Computed values

HSE06 ΔSCF on r²SCAN+rVV10 geometries predicts that a surface In atom (bonded to 5 O, and to O of the adsorbate; 1.7 Å below the adsorbate-free surface's top heavy atom; one of 2 alike) beside reacted acetic acid (split into C2H3O2 (on In) and H (on O)) on bixbyite-phase In₂O₃(111) after hydroxylation, with 3.4 OH/nm² in bridging positions (surface coverage 0.56 nm⁻²) (remark: its calibration, in a metal, may not carry over; other products may be lower) has a core-level In 3d5/2 binding energy (from the vacuum level of the adsorbate-free surface, calibrated to one measured line) of 448.61 eV.